Computed values

Crystal	Symmetry	System	Functional	Remark	Result	measured
Al₂BP₂As	No. 119	(100)-oriented surface, d_slab = 3.6 Å	r²SCAN	-	IP 5.35 eV	-
Mg₇Sb	No. 187	-	r²SCAN	-	a 6.274 angstrom; c lattice constant 5.309 angstrom	-
ScZrZn₂	No. 63	(010)-oriented surface, d_slab = 14.0 Å	r²SCAN	-	mean nearest-neighbour distance 2.840 angstrom; distance between the top and bottom atomic planes of the slab 11.93 angstrom; shortest nearest-neighbor distance 2.807 angstrom	-
Y₃PtAu₂In₃	No. 189	(101̄0)-oriented surface, d_slab = 13.3 Å	r2SCAN+SOC	-	E_vac − EF 3.53 eV	-
Cd₂OS	No. 8	-	r²SCAN	-	mean atomic volume 20.1 Å³/atom	-
potassium tantalate (KTaO₃)	No. 99	-	HSE	-	theoretical E_gap 3.58 eV	KTaO3 (perovskite, Pm-3m): band gap = 3.5 eV (approximate)
Mg₆VFeO₈	No. 123	neutral Mg vacancy (site 3 of 3), 32-atom supercell, elemental reference states	r²SCAN	doubtful: the cells may differ in a second way, such as a distortion that only some of them made, so their differences needn't come from the stated change	ΔEf 2.26 eV	-
MgCd₂S₃	No. 71	(001)-oriented surface, d_slab = 11.3 Å	HSE	-	mean nearest-neighbour distance 2.581 angstrom; distance between the top and bottom atomic planes of the slab 9.467 angstrom; shortest nearest-neighbor distance 2.518 angstrom	-
ZrIr₂Zn	No. 225	Pd dopant on an Ir site, 1 of 16 replaced	DFT-LDA	doubtful: it includes the strain energy of another functional's geometry	substitutional energy 0.12 eV	-
ordered In₀.₇₅Ga₀.₂₅Te₀.₅Se₀.₅	No. 6	-	PET-OMat-S+D3(BJ) (machine-learned potential)	-	wavenumber of the lowest-lying optical phonon at the Brillouin zone centre (negative if imaginary) 35.37 cm^-1	-
TiTaNi₂AlSi₃	No. 25	-	MACE-MPA-0 (machine-learned potential)	-	Debye temperature (elastic) 438.1 K	-
NbPt	No. 123	neutral H in an interstitial position, supercell of 32 atoms, under niobium-rich conditions	r²SCAN	-	ΔEf 0.20 eV	-
TiPtSi₂	No. 31	(010)-oriented surface, d_slab = 5.6 Å	HSE	-	E_vac − EF 4.24 eV	-
Mg₂YPd	No. 63	Pt dopant on a Pd site, 1 of 6 replaced	HSE	-	electronic density of states near the Fermi level (within about 0.4 eV) 0.459 states/eV per atom	-
V₄Fe₅Al	No. 123	-	r²SCAN	doubtful	electronic density of states near the Fermi level (within about 0.2 eV) 0.612 states/eV per atom; spin polarisation near the Fermi level 41.47 %; largest atomic spin magnetic moment 2.272 μ_B	-
Pt₃AuZn₄	No. 123	-	HISS	-	electronic density of states near the Fermi level (within about 0.2 eV) 0.188 states/eV per atom	-
InGeI₃	No. 63	-	GGA-PBEsol	-	theoretical minimum vertical band gap 1.453 eV	-
Zr₃Zn₃N	No. 227	Cd dopant on a Zr site, 1 of 12 replaced	r2SCAN-L	-	electronic density of states near the Fermi level (within about 0.4 eV) 0.576 states/eV per atom	-
TiPdNiAu	No. 119	(100)-oriented surface, d_slab = 5.8 Å	EAM (force field)	-	specific surface energy 1.39 J/m^2	-
Pd₇Cu₄Ga	No. 164	(101̄0)-oriented surface, d_slab = 11.0 Å	r²SCAN	-	E_vac − EF 4.73 eV	-
Hf₂PtS₄Se₂	No. 156	neutral Pt on the Hf site (next to 6 S), 36 atoms/cell	optB88-vdW	-	theoretical width of the largest electronic gap close to EF 0.225 eV; theoretical ε(lowest unoccupied) − ε(highest occupied) 0.225 eV	-
Ni₄ZnAl₃	No. 123	(110)-oriented surface, d_slab = 4.0 Å	AM05	doubtful	electronic density of states near the Fermi level (within about 0.2 eV) 0.667 states/eV per atom	-
TaSn2	P3112	Al substituting for Sn, 1 in 18	GGA-PBEsol	-	electronic density of states near the Fermi level (within about 0.4 eV) 0.421 states/eV per atom	-
ordered Sn₀.₂₅Ge₀.₇₅Se₀.₃₇₅S₀.₁₂₅Te₀.₅	No. 6	-	r²SCAN	doubtful	electron effective mass m* 0.30 mₑ	-